{"compound": "gaseous P(CF3)2", "system": "name: bis(trifluoromethyl)phosphorus", "method": "binary-encounter-Bethe (BEB) theory on G0W0 levels//ωB97X-D3(BJ)", "remark": "not checked against measurements", "total electron-impact ionization cross section at 12 eV [Å²]": 0.0685, "total electron-impact ionization cross section at 15 eV [Å²]": 0.524, "total electron-impact ionization cross section at 20 eV [Å²]": 2.08, "total electron-impact ionization cross section at 30 eV [Å²]": 5.92, "total electron-impact ionization cross section at 50 eV [Å²]": 10.2, "total electron-impact ionization cross section at 70 eV [Å²]": 12.0}
{"compound": "the transition state of the gas-phase silylation VOCl3 + SiHCl3 → VO(SiCl3)Cl2 + HCl", "system": "singlet path", "method": "ωB97X-D3(BJ)", "imaginary frequency magnitude [1/cm]": 446, "bond length d_V–H of the additional bond between the two reacting species [angstrom]": 1.92, "order of the additional vanadium-hydrogen bond between the two reacting species from Mayer analysis": 0.18, "bond length d_Cl–Si of the additional bond between the two reacting species [angstrom]": 2.90, "order of the additional chlorine-silicon bond between the two reacting species from Mayer analysis": 0.12, "overall charge on the first reactant's atoms by Hirshfeld (stockholder) partitioning [e]": -0.06}
{"compound": "hexagonal GaN", "system": "Ca–As complex (Ca(Ga)–As(N)), charge 0, spin 1/2, about C3v symmetry, nucleus: N with 3 Ga at 1.88 to 1.91 Å and 1 Ca at 2.19 Å, 3.52 Å from the atom with the most spin, mean of 3 alike", "method": "r²SCAN on HSE06 geometries", "remark": "in a test radical the isotropic part was over 25% off the all-electron value", "isotropic part of the nitrogen-14 hyperfine tensor [MHz]": 2.02, "¹⁴N dipolar HFCC A_dip (A∥ = A_iso + 2A_dip) [MHz]": 1.36}
{"compound": "an O vacancy near the interface of nitrided SiO2 on the polar faces of 4H-SiC", "system": "0.6 Å into the amorphous SiO2 from interface 2, the C face, (000-1), of 4H-SiC against nitrided SiO2, total charge 0, reaction: Si-C + H2O → Si-OH + H-C", "method": "RPBE + transition-state theory with a kT/h prefactor", "remark": "one path at one site in one model; an end point may not be fully relaxed; may include a change elsewhere in the stack; not checked against measurements", "log10 k_r (s⁻¹, ZPE-corrected, T = 125 °C)": -10.4, "log10 k_r (s⁻¹, ZPE-corrected, T = 400 °C)": -0.7}
{"compound": "perovskite SrZrO3 containing 1 Sr vacancy and 2 interstitial H per 8 formula units", "system": "lowest arrangement found, stress-free, space group Pm, pseudocubic axes a ≤ b ≤ c", "method": "PBEsol on r²SCAN+rVV10 geometries", "remark": "not checked against measurements", "mean O Born charge Z* parallel to a [e]": -2.74, "site-averaged b-axis Born effective charge of oxygen [e]": -2.76, "⟨Z*_cc⟩ of O [e]": -2.60, "mean H Born charge Z* parallel to a [e]": 0.41, "site-averaged b-axis Born effective charge of hydrogen [e]": 0.37, "⟨Z*_cc⟩ of H [e]": 0.42}
{"compound": "amorphous In-Ga-Zn oxide (In:Ga:Zn = 1:4:1)", "system": "O atom (bonded to 3 Ga at 1.84 to 1.97 Å), defect-free, quenched sample 7", "method": "LAK on r²SCAN geometries", "remark": "such values missed their lab check; a learned potential made the glass", "¹⁷O C_Q [MHz]": 4.42}
{"compound": "gaseous Hf(OMe)4(thf)", "system": "name: tetramethoxo(tetrahydrofuran)hafnium", "method": "binary-encounter-Bethe (BEB) theory on G0W0 levels//ωB97X-D3(BJ)", "remark": "not checked against measurements", "total electron-impact ionization cross section at 10 eV [Å²]": 0.128, "total electron-impact ionization cross section at 12 eV [Å²]": 1.58, "total electron-impact ionization cross section at 15 eV [Å²]": 4.85, "total electron-impact ionization cross section at 20 eV [Å²]": 12.8, "total electron-impact ionization cross section at 30 eV [Å²]": 24.6, "total electron-impact ionization cross section at 50 eV [Å²]": 34.8}
{"compound": "HCOOH* decomposition to COOH* and H* on the (10-15) face of ruthenium carrying 1.8 acetylacetonate groups per square nanometer", "system": "1.69 nm² cell, acac: acetylacetonate", "method": "harmonic transition-state theory on rev-vdW-DF2", "remark": "this method missed its lab check on clean surfaces' barriers; the saddle is mainly another motion than the bond's breaking", "200 °C forward rate constant, log10(k/s⁻¹)": 11.4, "300 °C forward rate constant, log10(k/s⁻¹)": 11.8, "400 °C forward rate constant, log10(k/s⁻¹)": 12.0, "log10 of the reverse rate constant in s⁻¹ at 300 °C, per site at unit coverages": 4.4}